DFT results

the reaction Ru(acac)3* → Ru(acac)2* + acac* on Ru/Si-terminated CsCl-type RuSi(110) (acac: acetylacetonate) was studied in RPBE//rev-vdW-DF2 (remark: DFT didn't follow the whole path), where its energy of the activated complex relative to the reactant in the gas phase equals 2.54 eV.